DFT results

We ran r2SCAN+rVV10 on Dy1 P1 Se4 [#2] and found that its hole effective mass at 4° from the normal to the ac plane is 0.88 m_e, its hole eff. mass (8° from c) is 1.8 m_e and its hole mass 9° off the bc-plane normal is 4.5 m_e.